First-principles data

formula & symmetry & theory & magnetic moment [μB per atom] \\
\hline
MnCuRbBr6 & C2 & r2SCAN+U+rVV10 & 0.0 \\